Computed values

formula & system & method & result \\
\hline
stepped 4H-SiC(000-1) surface with bilayer steps, H-terminated except at the reaction site & reaction PH2* → PH* + H* (decomposition of an adsorbed fragment; the group's H moves to a surface Si atom that is two bonds from its site) at two neighbouring atoms of a step's edge (Si-PH2 and bare Si), A = 2.62 nm² per surface cell & r2SCAN+rVV10 & H-Si distance at the transition state (a bond that the reaction forms) 1.83 Å; P-H distance at the transition state (a bond that the reaction breaks) 1.74 Å; lower bound on the transition state's imaginary frequency 1138 cm-1 \\
Gd-substituted polar orthorhombic HfO2 with Gd on 12.5% of cation sites and 3.12% of the O sites vacant to compensate it & (001) film, +2% epitaxial strain, one Hf28Gd4O62 SQS supercell & r2SCAN+rVV10 & mean Bader charge of Gd 2.21 e; mean Bader charge of Hf 2.72 e; mean Bader charge of O -1.37 e \\